First-principles data

Crystal, Functional, Specific interface energy γ_i [J/m²]
Sn/GaAs(110) interface, r²SCAN, 0.55
Ti₂N/4H-SiC(0001) interface, r²SCAN, 1.62
Pt₃Zn/GaN(0001̄) interface, r²SCAN, 0.85
"CoSi/Si(100) interface, with interfacial Hf", r²SCAN, 1.22